Within r²SCAN, tetragonal yttrium cobalt antimonide YCoSb₂ [No. 129] is found to have an abs(m_spin) on Co (SOC) of 1.31 μ_B.
monoclinic potassium thorium plutonium selenide K₃Th₂PuSe₆ [No. 12] was studied in r2SCAN+rVV10, where its abs(m_spin) on Th (SOC) equals 0.17 μ_B and its abs(m_spin) on Pu (SOC) equals 5.05 μ_B.